{"formula": "ZrRuSn", "sg": "No. 189", "xc": "r²SCAN", "D(EF) [per eV per atom]": 0.36}
{"formula": "Zn2Ga", "sg": "Fd-3m", "xc": "r²SCAN", "D(EF) [per eV per atom]": 0.28}
{"formula": "MnRhS4", "sg": "No. 14", "xc": "r²SCAN", "D(EF) [per eV per atom]": 0.015}
{"formula": "MgPd2Al", "sg": "No. 123", "xc": "r²SCAN", "D(EF) [per eV per atom]": 0.35}
{"formula": "La3Ag", "sg": "No. 123", "xc": "r²SCAN", "D(EF) [per eV per atom]": 1.34}
{"formula": "Y6ZnBi2", "sg": "No. 189", "xc": "r²SCAN+rVV10", "D(EF) [per eV per atom]": 0.38}
{"formula": "CePrN2", "sg": "R-3m", "xc": "r²SCAN", "D(EF) [per eV per atom]": 0.52}
{"formula": "YSc4Mg", "sg": "P4/mmm", "xc": "r²SCAN", "D(EF) [per eV per atom]": 0.91}
{"formula": "NbPtZn", "sg": "No. 194", "xc": "r²SCAN", "D(EF) [per eV per atom]": 0.38}
{"formula": "Y2Au3Ga6", "sg": "P-62m", "xc": "r²SCAN", "D(EF) [per eV per atom]": 0.36}
{"formula": "Ca2Pt4GaAl3", "sg": "No. 115", "xc": "r²SCAN", "D(EF) [per eV per atom]": 0.52}
{"formula": "Y3Au7Si4", "sg": "C2/m", "xc": "r²SCAN", "D(EF) [per eV per atom]": 0.28}
{"formula": "Ti2Ir3Sn2", "sg": "No. 160", "xc": "r²SCAN", "D(EF) [per eV per atom]": 0.73}
{"formula": "VRu4Ga3", "sg": "I4/mmm", "xc": "r²SCAN", "D(EF) [per eV per atom]": 0.66}
{"formula": "ErCd3", "sg": "No. 63", "xc": "r²SCAN", "D(EF) [per eV per atom]": 0.41}
{"formula": "KTl2IrBr8", "sg": "No. 10", "xc": "r²SCAN+rVV10", "D(EF) [per eV per atom]": 0.51}
{"formula": "L10 NiZn", "xc": "r²SCAN", "D(EF) [per eV per atom]": 0.27}
{"formula": "Ni3AuP8", "sg": "No. 148", "xc": "r²SCAN", "D(EF) [per eV per atom]": 0.30}
{"formula": "Hf5RuRh4", "sg": "No. 123", "xc": "r²SCAN", "D(EF) [per eV per atom]": 0.78}
{"formula": "NbRuPdPt", "sg": "No. 47", "xc": "r²SCAN", "D(EF) [per eV per atom]": 0.73}
{"formula": "TiMo15", "sg": "No. 65", "xc": "r²SCAN", "D(EF) [per eV per atom]": 0.48}
{"formula": "Ta2Co3Ni2", "sg": "No. 12", "xc": "r²SCAN", "D(EF) [per eV per atom]": 0.62}
{"formula": "BaLaMg17", "sg": "No. 160", "xc": "r²SCAN", "D(EF) [per eV per atom]": 0.48}
{"formula": "BaMg3Rh", "sg": "No. 221", "xc": "r²SCAN", "D(EF) [per eV per atom]": 0.59}